DFT results

## gaseous Y(OH)(OEt)2⁺, doublet, cation of: diethoxo(hydroxo)yttrium
ωB97X-D3(BJ) results
Hirshfeld charge q(Y): 1.10 e
total Hirshfeld charge on the hydroxido ligand: -0.25 e
least positive Hirshfeld charge on one ethoxo ligand: -0.19 e
most positive Hirshfeld charge on one ethoxo ligand: 0.35 e
Hirshfeld ρ_s(Y): 0.01
Hirshfeld spin population on the hydroxo ligand: 0.01